DFT results

Compound & Space group & System & Method & Result \\
\hline
RbBa3Bi4O12 & Im-3m & - & r2SCAN & atomic volume 16.3 Å³ per atom \\
Tl$_{2}$Po$_{2}$O$_{5}$ & No. 119 & - & HSE06 & calculated minimum direct band gap 1.41 eV \\
RaPbW$_{2}$O$_{8}$ & No. 5 & - & r2SCAN & crystallographic density D$_{x}$ 7.69 g cm⁻³; crystal binding energy relative to isolated atoms 6.02 eV per atom \\
Li$_{12}$Cu$_{5}$Cl$_{9}$ & No. 38 & wavelength: 729, thickness: 10 & r2SCAN & difference in %R between polarizations (λ = 729 nm) 31 points \\